First-principles data

[transition-state theory on rev-vdW-DF2//r2SCAN+rVV10 (no better than guessing on published processes)] Si0.5Ge0.5(100), with OH on each dimer's Si and H on its Ge, on alternate sides of the row versus amorphous HfO2 with 6.7 OH per nm², initial uptake of MoO2Cl2 with no inhibitor, gas-phase precursor at a pressure of 10 Pa (remark: this method missed its lab check on sticking probabilities; first steps on ideal surfaces, not a film's selectivity; one patch of a glass that a learned potential made; this approach missed its lab check on selectivity; uptake on hydroxylated SiGe may be too low): decadic logarithm of the precursor uptake rate on hydroxylated SiGe divided by that on HfO2 at 250 °C = -2.9, decadic logarithm of the precursor uptake rate on hydroxylated SiGe divided by that on HfO2 at 400 °C = -3.3, decadic logarithm of the precursor uptake rate on hydroxylated SiGe divided by that on HfO2 at 550 °C = -3.2